DFT results

Formula	Symmetry	Theory	Calculated E_gap [eV]
MgRuGa	Cmcm	optB88-vdW	0.0